First-principles data

cubic boron arsenide (F-43m), La<sub>B</sub> by DD-RSH-CAM → closest lanthanum–arsenic distance, charge state +1 2.59 Å, La off-site displacement, q = +1 0.92 Å, closest lanthanum–arsenic distance, charge state 0 2.66 Å, La off-site displacement, q = 0 0.93 Å
zinc blende gallium arsenide (F-43m), La<sub>Ga</sub> by HSE06 hybrid DFT (remark: this charge state isn't settled) → closest lanthanum–arsenic distance, charge state +2 2.86 Å, La off-site displacement, q = +2 1.18 Å, closest lanthanum–arsenic distance, charge state 0 2.75 Å, La off-site displacement, q = 0 1.10 Å
CuAu-ordered GaAlAs2 (P-4m2), La on Ga's site, an ordered alloy by r2SCAN meta-GGA (remark: this charge state isn't settled) → closest lanthanum–arsenic distance, charge state 0 2.80 Å, La off-site displacement, q = 0 0.91 Å
ordered In<sub>0.75</sub>Al<sub>0.25</sub>As (P-43m), La<sub>Al</sub>, ordered alloy by DD-RSH-CAM → closest lanthanum–arsenic distance, charge state 0 2.86 Å, La off-site displacement, q = 0 0.08 Å